AM05 gives Mg3Y6AlIn2 [Immm] (remark: doubtful: it includes the strain energy of another functional's geometry) an energy of mixing ΔE_mix (reference states: MgY2Al and MgY2In, both in space group Fm-3m) of -1.022 meV atom⁻¹.